At the r2SCAN level, triclinic CaZnSi3O8 (space group P-1) shows a total magnetic moment per atom of 0.0 μB per atom.
According to r2SCAN, tetragonal InGaN2 (space group I-42d) has a total magnetic moment per atom of 0.0 μB per atom.
At the r²SCAN+U level, trigonal LiMnVF6 (space group P321) (remark: the magnetic order is undecided) shows a total magnetic moment per atom of 0.3 μB per atom.
According to r2SCAN, monoclinic Y3Te2S2 (space group C2/m) has a total magnetic moment per atom of 0.0 μB per atom.
According to r2SCAN, SbP2O7 (space group P21/c) has a total magnetic moment per atom of 0.0 μB per atom.
According to r2SCAN, NaAuSb (space group F-43m) has a total magnetic moment per atom of 0.0 μB per atom.
At the r2SCAN level, tetragonal Hf2MnZn (space group P4/mmm) shows a total magnetic moment per atom of 0.0 μB per atom.
According to rev-vdW-DF2, hexagonal CaGaSn (space group P63/mmc) has a total magnetic moment per atom of 0.0 μB per atom.